Simulation summary

Within LAK on r²SCAN geometries, an O atom (neighbours Ga at 1.86 Å (which has 4 O), In at 2.13 Å (5 O), In at 2.23 Å (5 O), In at 2.31 Å (6 O); 2.62 Å from the defect) at an O vacancy (charge +2; the missing O was bonded to 1 In and 2 Ga; nearest metals Ga at 2.0 Å, In at 2.4 Å, Ga at 2.6 Å, Zn at 2.6 Å and In at 3.2 Å) in amorphous In-Ga-Zn oxide (In:Ga:Zn = 1:2:1) (remark: such values missed their lab check; a learned potential made the glass; includes a lasting rearrangement of the glass) is found to have a ¹⁷O quadrupolar coupling constant C_Q of 1.88 MHz and an asymmetry parameter of the nuclear quadrupole interaction of 0.81.
An O atom (bonded to 3 In; 2.87 Å from the defect) at an O vacancy (charge 0; the missing O was bonded to 1 In and 2 Zn; nearest metals Zn at 1.7 Å, Zn at 1.7 Å, In at 2.5 Å, Ga at 3.6 Å and Zn at 3.6 Å) in amorphous InGaZnO4 (cooled at 270 K/ps) was studied in DFT-r2SCAN (remark: such values missed their lab check; a learned potential made the glass), where its ¹⁷O quadrupolar coupling constant C_Q equals 5.37 MHz and its asymmetry parameter of the nuclear quadrupole interaction equals 0.79.
Within DFT-r2SCAN, an O atom (bonded to 1 In, 1 Ga and 1 Zn; 3.29 Å from the defect) at an O vacancy holding one H (charge -1; as H on metal; the missing O was bonded to 2 In, 1 Ga and 1 Zn; nearest metals Zn at 1.8 Å, In at 1.8 Å, Zn at 2.5 Å, In at 2.7 Å and In at 3.5 Å) in amorphous In-Ga-Zn oxide (In:Ga:Zn = 4:1:1) (remark: such values missed their lab check; a learned potential made the glass; it may ionize in a larger cell; metals trap two of the electrons, and in HSE06 such forms are almost never as stable as charge +1) is found to have a ¹⁷O quadrupolar coupling constant C_Q of 5.86 MHz and an asymmetry parameter of the nuclear quadrupole interaction of 0.51.
Within DFT-r2SCAN, an O atom (bonded to 3 In and 1 Zn at 2.12 to 2.23 Å) in amorphous In-Ga-Zn oxide (In:Ga:Zn = 3:1:1) (defect-free, quenched sample 1) (remark: such values missed their lab check; a learned potential made the glass) is found to have a ¹⁷O quadrupolar coupling constant C_Q of -2.05 MHz and an asymmetry parameter of the nuclear quadrupole interaction of 0.41.
An O atom (bonded to 2 Ga and 1 Zn at 1.82 to 1.91 Å) in a-InGaZnO (In:Ga:Zn = 1:1:2) (pristine, quenched model 1) was studied in HSE06 on r²SCAN geometries (remark: such values missed their lab check; a learned potential made the glass), where its ¹⁷O quadrupolar coupling constant C_Q equals 6.17 MHz.
Within LAK on r²SCAN geometries, an O atom (bonded to 3 Ga; 3.25 Å from the defect) at interstitial H (charge -1; as H on metal; nearest metals Ga at 1.6 Å, Zn at 1.8 Å, Ga at 3.0 Å, Ga at 3.3 Å and Zn at 3.4 Å) in a-InGaZnO (In:Ga:Zn = 1:3:2) (remark: such values missed their lab check; a learned potential made the glass; usually not the lowest form at this charge) is found to have a ¹⁷O quadrupolar coupling constant C_Q of 3.76 MHz.
An O atom (bonded to 2 In and 1 Zn; 3.07 Å from the defect) at an O vacancy (charge 0; the missing O was bonded to 1 Ga and 2 Zn; nearest metals Ga at 1.6 Å, Zn at 1.7 Å, Zn at 1.7 Å, Zn at 3.0 Å and Zn at 3.2 Å) in a-InGaZnO (In:Ga:Zn = 5:1:3) was studied in LAK on r²SCAN geometries (remark: such values missed their lab check; a learned potential made the glass), where its ¹⁷O quadrupolar coupling constant C_Q equals 5.35 MHz.
An O atom (bonded to 2 In and 1 Ga; to 3 In and 1 Ga without the defect; 2.29 Å from the defect) at an O vacancy holding one H (charge +1; as H on metal; the missing O was bonded to 3 In; nearest metals In at 2.0 Å, In at 2.2 Å, In at 2.5 Å, Ga at 3.4 Å and In at 3.4 Å) in amorphous In-Ga-O with In:Ga = 1:1 was studied in DFT-r2SCAN (remark: such values missed their lab check; a learned potential made the glass), where its ¹⁷O quadrupolar coupling constant C_Q equals 4.08 MHz and its asymmetry parameter of the nuclear quadrupole interaction equals 0.37.
An O atom (bonded to 4 In; 3.05 Å from the defect) at interstitial H (charge -1; as H on metal; nearest metals Zn at 1.6 Å, Zn at 1.7 Å, In at 2.9 Å, In at 3.1 Å and Zn at 3.3 Å) in a-InGaZnO (In:Ga:Zn = 2:1:3) was studied in HSE06 on r²SCAN geometries (remark: such values missed their lab check; a learned potential made the glass; usually not the lowest form at this charge), where its ¹⁷O quadrupolar coupling constant C_Q equals -1.19 MHz.
An O atom (bonded to 1 Ga and 2 Zn; 2.84 Å from the defect) at interstitial H (charge -1; as H on metal; nearest metals Zn at 1.6 Å, Ga at 2.4 Å, Zn at 2.8 Å, Zn at 2.9 Å and Zn at 3.0 Å) in a-InGaZnO (In:Ga:Zn = 1:3:6) was studied in LAK on r²SCAN geometries (remark: such values missed their lab check; a learned potential made the glass; usually not the lowest form at this charge), where its ¹⁷O quadrupolar coupling constant C_Q equals 4.38 MHz.
Within LAK on r²SCAN geometries, an O atom (bonded to 4 In; 2.79 Å from the defect) at an O vacancy holding one H (charge -1; as H on metal; the missing O was bonded to 2 In and 2 Ga; nearest metals Ga at 2.0 Å, In at 2.2 Å, In at 2.4 Å, Ga at 2.5 Å and Ga at 3.3 Å) in amorphous In-Ga-O with In:Ga = 3:1 (remark: such values missed their lab check; a learned potential made the glass; it may ionize in a larger cell; metals trap two of the electrons, and in HSE06 such forms are almost never as stable as charge +1; includes a lasting rearrangement of the glass) is found to have a ¹⁷O quadrupolar coupling constant C_Q of 0.80 MHz.
Within LAK on r²SCAN geometries, an O atom (bonded to 1 In and 2 Zn; 3.47 Å from the defect) at interstitial H (charge +1; as a hydroxyl; nearest metals Zn at 2.4 Å, Zn at 2.4 Å, Zn at 2.5 Å, Zn at 2.7 Å and Zn at 2.8 Å) in a-InGaZnO (In:Ga:Zn = 1:1:4) (remark: such values missed their lab check; a learned potential made the glass) is found to have a ¹⁷O quadrupolar coupling constant C_Q of 3.39 MHz.
An O atom (bonded to 2 In and 1 Ga; 2.60 Å from the defect) at an O vacancy (charge +2; the missing O was bonded to 4 In; nearest metals In at 2.0 Å, In at 2.2 Å, In at 2.5 Å, Ga at 3.2 Å and In at 3.5 Å) in amorphous In-Ga-O with In:Ga = 1:2 was studied in DFT-r2SCAN (remark: such values missed their lab check; a learned potential made the glass; includes a lasting rearrangement of the glass), where its ¹⁷O quadrupolar coupling constant C_Q equals 4.69 MHz and its asymmetry parameter of the nuclear quadrupole interaction equals 0.19.
An O atom (bonded to 3 Ga; 3.91 Å from the defect) at an O vacancy (charge 0; the missing O was bonded to 3 Ga; nearest metals Ga at 1.6 Å, Ga at 1.6 Å, Ga at 2.3 Å, Ga at 3.3 Å and Ga at 3.7 Å) in amorphous Ga-Zn-O with Ga:Zn = 5:1 was studied in DFT-r2SCAN (remark: such values missed their lab check; a learned potential made the glass), where its ¹⁷O quadrupolar coupling constant C_Q equals 5.38 MHz and its asymmetry parameter of the nuclear quadrupole interaction equals 0.66.
Within HSE06 on r²SCAN geometries, an O atom (bonded to 1 In and 4 Zn; 3.39 Å from the defect) at interstitial H (charge +1; as a hydroxyl; nearest metals Zn at 2.5 Å, Zn at 2.5 Å, Zn at 2.5 Å, Zn at 2.6 Å and Zn at 2.7 Å) in amorphous In-Zn-O with In:Zn = 1:3 (remark: such values missed their lab check; a learned potential made the glass) is found to have a ¹⁷O quadrupolar coupling constant C_Q of 2.87 MHz.
Within r²SCAN with semicore states, an O atom (bonded to 1 In, 1 Ga and 1 Zn at 1.95 to 2.10 Å) in a-InGaZnO (In:Ga:Zn = 4:2:3) (pristine, quenched model 2) (remark: such values missed their lab check; a learned potential made the glass) is found to have a ¹⁷O quadrupolar coupling constant C_Q of 5.17 MHz.
Within DFT-r2SCAN, an O atom (bonded to 2 In and 2 Ga; 2.80 Å from the defect) at an O vacancy holding one H (charge +1; as H on metal; the missing O was bonded to 1 In and 2 Ga; nearest metals Ga at 2.1 Å, Ga at 2.5 Å, In at 3.1 Å, Ga at 3.2 Å and Ga at 3.6 Å) in amorphous In-Ga oxide (In:Ga = 2:1) (remark: such values missed their lab check; a learned potential made the glass) is found to have a ¹⁷O quadrupolar coupling constant C_Q of -1.55 MHz and an asymmetry parameter of the nuclear quadrupole interaction of 0.52.
An O atom (bonded to 2 In and 2 Zn; 2.80 Å from the defect) at interstitial H (charge +1; as a hydroxyl; nearest metals Zn at 2.2 Å, Zn at 2.3 Å, In at 2.4 Å, Zn at 2.8 Å and In at 2.9 Å) in amorphous In-Zn oxide (In:Zn = 1:1) was studied in LAK on r²SCAN geometries (remark: such values missed their lab check; a learned potential made the glass), where its ¹⁷O quadrupolar coupling constant C_Q equals 3.18 MHz.
Within LAK on r²SCAN geometries, an O atom (bonded to 2 In, 1 Ga and 1 Zn; 2.49 Å from the defect) at interstitial H (charge -1; as a hydroxyl; nearest metals Ga at 2.4 Å, Zn at 2.6 Å, Ga at 2.6 Å, Ga at 2.6 Å and In at 2.9 Å) in a-InGaZnO (In:Ga:Zn = 2:1:1) (remark: such values missed their lab check; a learned potential made the glass; the structure isn't a minimum in HSE06; metals trap two of the electrons, and in HSE06 such forms are almost never as stable as charge +1; includes a lasting rearrangement of the glass) is found to have a ¹⁷O quadrupolar coupling constant C_Q of -2.78 MHz.
Within HSE06 on r²SCAN geometries, an O atom (bonded to 1 Ga and 2 Zn; 3.57 Å from the defect) at interstitial H (charge -1; as a hydroxyl; nearest metals Ga at 2.3 Å, Zn at 2.4 Å, Ga at 2.7 Å, Ga at 2.8 Å and Zn at 2.9 Å) in amorphous Ga-Zn-O with Ga:Zn = 1:2 (remark: such values missed their lab check; a learned potential made the glass; metals trap two of the electrons, and in HSE06 such forms are almost never as stable as charge +1) is found to have a ¹⁷O quadrupolar coupling constant C_Q of 4.58 MHz.
Within LAK on r²SCAN geometries, an O atom (bonded to 1 In and 2 Ga; to 3 Ga without the defect; 4.00 Å from the defect) at interstitial H (charge -1; as a hydroxyl; nearest metals Ga at 2.5 Å, Ga at 2.5 Å, Ga at 2.7 Å, Ga at 3.0 Å and Ga at 3.1 Å) in amorphous In-Ga-O with In:Ga = 1:5 (remark: such values missed their lab check; a learned potential made the glass; metals trap two of the electrons, and in HSE06 such forms are almost never as stable as charge +1; includes a lasting rearrangement of the glass) is found to have a ¹⁷O quadrupolar coupling constant C_Q of -4.01 MHz.
Within LAK on r²SCAN geometries, an O atom (bonded to 3 In; 3.04 Å from the defect) at interstitial H (charge +1; as a hydroxyl; nearest metals In at 2.6 Å, In at 2.7 Å, In at 2.8 Å, Ga at 3.0 Å and In at 3.2 Å) in a-InGaZnO (In:Ga:Zn = 10:1:1) (remark: such values missed their lab check; a learned potential made the glass) is found to have a ¹⁷O quadrupolar coupling constant C_Q of 5.01 MHz.
Within HSE06 on r²SCAN geometries, an O atom (bonded to 4 In; 3.98 Å from the defect) (the lower in coupling of 2 such) at an O vacancy holding one H (charge +1; as H on metal; the missing O was bonded to 3 In; nearest metals In at 2.3 Å, In at 2.7 Å, In at 2.8 Å, In at 2.8 Å and In at 3.6 Å) in glassy In2O3 (remark: such values missed their lab check; a learned potential made the glass) is found to have a ¹⁷O quadrupolar coupling constant C_Q of -2.19 MHz.
An O atom (bonded to 1 In and 2 Ga; to 1 In and 3 Ga without the defect; 2.33 Å from the defect) at an O vacancy holding one H (charge -1; as H on metal; the missing O was bonded to 2 In and 1 Ga; nearest metals In at 2.0 Å, In at 2.3 Å, Ga at 2.4 Å, Ga at 3.0 Å and Zn at 3.5 Å) in a-InGaZnO (In:Ga:Zn = 3:1:2) was studied in DFT-r2SCAN (remark: such values missed their lab check; a learned potential made the glass; metals trap two of the electrons, and in HSE06 such forms are almost never as stable as charge +1), where its ¹⁷O quadrupolar coupling constant C_Q equals 2.72 MHz and its asymmetry parameter of the nuclear quadrupole interaction equals 0.74.
An O atom (bonded to 3 In; 3.07 Å from the defect) at interstitial H (charge -1; as a hydroxyl; nearest metals Ga at 2.7 Å, Zn at 2.7 Å, In at 2.9 Å, In at 2.9 Å and In at 3.1 Å) in amorphous In-Ga-Zn oxide (In:Ga:Zn = 2:2:1) was studied in DFT-r2SCAN (remark: such values missed their lab check; a learned potential made the glass; metals trap two of the electrons, and in HSE06 such forms are almost never as stable as charge +1), where its ¹⁷O quadrupolar coupling constant C_Q equals 3.91 MHz and its asymmetry parameter of the nuclear quadrupole interaction equals 0.15.
An O atom (bonded to 1 In, 1 Ga and 2 Zn at 1.88 to 2.28 Å) in amorphous In-Ga-Zn oxide (In:Ga:Zn = 2:3:1) (defect-free, quenched sample 1) was studied in r²SCAN with semicore states (remark: such values missed their lab check; a learned potential made the glass), where its ¹⁷O quadrupolar coupling constant C_Q equals 4.28 MHz.